Calculated properties

* ReO3-type tungstic oxide, +1.5% shear strain between [110] and [001]: PET-OMat-S (machine-learned potential) energy relative to the unstrained cell 0.692 meV/atom, shear stress 1.027 GPa
* PdMoTiHf (space group No. 99), +2.4% biaxial strain in the (001) plane: PET-OMat-S (machine-learned potential) energy relative to the unstrained cell 15.19 meV/atom, mean in-plane stress, positive in tension 5.731 GPa
* Hg2Cd2MgSe5 (space group No. 119), +1.6% biaxial strain in the (001) plane: DFT-r2SCAN energy relative to the unstrained cell 1.698 meV/atom, mean in-plane stress, positive in tension 0.612 GPa
* Bi2Zn (space group No. 164), +1.8% shear strain between [1-100] and [0001]: DFT-PBEsol (remark: doubtful) energy relative to the unstrained cell 0.486 meV/atom